First-principles data

We ran GGA-PBEsol on Sb dissolved in Cu at 365°C under −1.5 GPa (remark: positive pressure is hydrostatic tension) and found that its solute-vacancy binding energy is 0.483 eV and its attempt frequency is 3.22 THz.
We ran GGA-PBEsol on Sn in Cu at 345 °C and found that its solute-vacancy binding energy is 0.367 eV and its exchange barrier is 0.414 eV.